Calculated properties

## pristine Si(001)(2×1), reaction Si3H8(g) → SiH(SiH3)2* + H* (dissociative adsorption) at facing atoms of two dimer rows (bare Si and bare Si), computational cell spanning 2.36 nm^2
r²SCAN+rVV10 results
remark: a state with two lone dangling bonds may have a lower, spin-polarized form
Δμ (outward, per cell), adsorbed products minus pre-step surface: 0.27 e Å

## α-cristobalite SiO2(101) with 4.9 single silanols per nm², reaction O-H* + WCl6 → O-WCl5* + HCl (first ligand exchange), 1.63 nm² cell
r²SCAN+rVV10 results
change in slab dipole per cell along the outward normal from before to after the step, once any volatile product has left: -0.06 e Å